Within transition-state theory on r2SCAN+rVV10, the reaction [C2H3O2]* + Ru(EtCp)2 → EtCp* + [C2H3O2]Ru(EtCp)* (Ru(EtCp)2 = bis(ethylcyclopentadienyl)ruthenium) at a full inhibitor layer of acetic acid (bound by AcOH → C2H3O2* + ½ H2; 7.4 per nm²) on pristine W(110) (in-plane cell area 1.48 nm², pressure of the gas 10 Pa) (remark: not checked against measurements; from a constrained structure, not a true saddle; with estimated vibrations) is found to have a log10 of the attempt frequency for reaction from the adsorbed state in s⁻¹ at 250 °C of 12.6 and a log10 of the first-order rate constant for reaction of the adsorbed species, in s⁻¹, at 250 °C of -79.3. SiGe (F-43m) with N on 3.12% of the Si sites (7.3×10²⁰ cm⁻³) (ordered alloy, periodic array of neutral dopants, at the undoped r2SCAN lattice) was studied in DFT-r2SCAN (remark: not checked against measurements), where its mean linear eigenstrain of the cell equals -0.464 %, its linear lattice dilation per unit dopant density equals -6.33 Å^3 and its theoretical bandgap variation arising from impurity-induced lattice strain alone equals -0.021 eV.